crystal & symmetry & case & method & result \\
\hline
Ta$_2$Rh$_5$Ge & P4/mmm & - & DFT-r2SCAN & bulk modulus 262 GPa \\
Gd3AlO6 & Cmc21 & interstitial Zn & DFT-r2SCAN & binding energy of one added Zn atom -4.68 eV; voltage for one added Zn atom -2.34 V; volume that one added Zn atom takes up 16.1 Å³; change of the cell's net moment with one Zn atom added 0.00 μB \\
AuSiP & R3m & - & DFT-HSE06 & calculated least direct gap 1.58 eV \\
double perovskite Sr$_2$ErMoO$_6$ & - & - & DFT-r2SCAN & density 6.48 g/cm³; energy above competing phases -1 meV/atom \\
LaAu4 & I4/mmm & (100) surface & DFT-r2SCAN & surface energy 0.95 J/m2 \\
PrPdAu & C2/m & - & DFT-r2SCAN & volume 22.3 Å³/atom \\
Ag16Al15BTe8Se24 & P1 & - & HSEsol & formation energy -0.63 eV/atom \\
Ni$_3$Pd$_4$ & C2/m & - & DFT-r2SCAN & volume 13.3 Å³/atom \\
ScNiZn (130) surface & Cmcm & no spin & DFT-r2SCAN & work function 3.75 eV \\
Sr$_2$ThO$_4$ & Pbam & - & DFT-PBEsol & mean surface energy of the equilibrium shape 0.89 J/m²; share of the equilibrium shape on its main form of face 32 %; flatness of the equilibrium shape 1.03; elongation of the equilibrium shape 1.032; sphericity of the equilibrium shape 0.93; formation energy of a 5 nm particle -3.153 eV per atom \\
La$_2$SF$_4$ & R$\bar{3}$m & - & r2SCAN+U ΔSCF, scaled to measurement & estimated energy of Ce³⁺'s lowest 4f-5d absorption 4.56 eV \\
LaIn$_4$ (010) surface & Cmmm & - & DFT-r2SCAN & surface energy 0.61 J/m2 \\
tetragonal AuPd$_{5}$Te(112) & P4/mmm & - & DFT-r2SCAN & surface energy 1.06 J/m2 \\
In4SeS5 & Pmmn & - & r2SCAN+rVV10 & density-of-states mass of the electrons 0.14 mₑ; density-of-states mass of the holes 2.04 mₑ; electrons' least distance to the next band, among the states near their edge 1.26 eV; electron mass in the lightest direction 0.14 mₑ; electron mass in the heaviest direction 0.16 mₑ; distance from the electrons' edge to the other spin's 0.00 eV \\
SrSb$_2$S$_4$ & P2$_1$/c & - & DFT-HSE06 & calculated least direct gap 2.19 eV; calculated band gap with spin-orbit coupling 2.05 eV \\
Ru$_2$Pt & I4/mmm & - & DFT-r2SCAN & formation energy -0.02 eV/atom \\